Calculated properties

According to r2SCAN+rVV10, the (11-20) surface of Ba2YS3 in P-3m1 (12.5 Å film) has a surface formation energy of 0.93 J/m2. According to HSE06 hybrid DFT, Ni7Co2(11-20) surface in P-31m (6.4 Å thick) (remark: doubtful: it includes the strain energy of another functional's geometry) has a surface formation energy of 1.89 J/m2. According to r2SCAN+D3(BJ), SnIrSc(10-10) surface in P-62m (6.5 Å thick) has a surface formation energy of 1.96 J/m2. According to MS-PBEl, BiPtSe(001) surface in P213 (12.9 Å thick) (remark: doubtful: it includes the strain energy of another functional's geometry) has a surface formation energy of 0.41 J/m2. According to DFT-LDA, TlLi2Cl3(010) surface in Immm (7.7 Å thick) (remark: doubtful: it includes the strain energy of another functional's geometry) has a surface formation energy of 0.24 J/m2. According to HISS, ZnPd2Mg6(11-20) surface in P-3m1 (9.2 Å thick) (remark: doubtful: it includes the strain energy of another functional's geometry) has a surface formation energy of 0.87 J/m2. According to DFT-LDA, ZnCa5O6(010) surface in C2/m (10.0 Å thick) (remark: doubtful: it includes the strain energy of another functional's geometry) has a surface formation energy of 1.60 J/m2. At the r2SCAN meta-GGA level, the (11-20) surface of RbNaTeBr6 in P312 (11.0 Å film) (remark: doubtful: it includes the strain energy of another functional's geometry) shows a surface formation energy of 0.24 J/m2. According to EAM (force field), the (11-20) surface of FeCo3Pd2 in P3m1 (6.5 Å film) has a surface formation energy of 1.90 J/m2. According to HISS+SOC, AgLaO(100) surface in P4/nmm (8.0 Å thick) (remark: doubtful: it includes the strain energy of another functional's geometry) has a surface formation energy of 0.75 J/m2. At the Stillinger-Weber (force field) level, the (010) surface of Cd2ZnSe3 in Imm2 (18.9 Å film) shows a surface formation energy of 0.81 J/m2. At the r2SCAN+rVV10 level, Zn2Rh3Mo(110) surface in P4/mmm (6.0 Å thick) shows a surface formation energy of 2.58 J/m2. At the PET-MAD-S 1.6 (machine-learned potential) level, CdK2GeSe4(001) surface in I-42m (16.9 Å thick) shows a surface formation energy of 0.74 J/m2. At the r2SCAN+rVV10 level, CrLaAs2(11-20) surface in R-3m (4.0 Å thick) shows a surface formation energy of 1.13 J/m2. At the HSE12 level, the (11-20) surface of TiTa2NbMo4 in R-3m (4.5 Å film) (remark: doubtful: it includes the strain energy of another functional's geometry) shows a surface formation energy of 2.93 J/m2. At the r2SCAN+rVV10 level, the (010) surface of NbRhNi in Amm2 (5.4 Å film) (remark: doubtful: the cell's symmetry or starting geometry may have kept it from a lower structure) shows a surface formation energy of 3.05 J/m2.